{"compound": "dissociative (e,2e) reaction of gas-phase NbBr yielding Nb⁺ and atomic Br", "method": "CCSD(T)//ωB97X-D3(BJ)", "remark": "not checked against measurements; includes a large, rough spin-orbit shift; an atom's spin-orbit lowering may be too small", "0 K thermochemical threshold energy [eV]": 10.65}
{"compound": "gas-phase dissociative ionization e⁻ + OsCp → Os⁺ + Cp + 2 e⁻", "method": "PBE0-D3(BJ)//ωB97X-D3(BJ)", "remark": "not checked against measurements; a structure keeps a stray imaginary mode", "0 K thermochemical threshold energy [eV]": 11.66}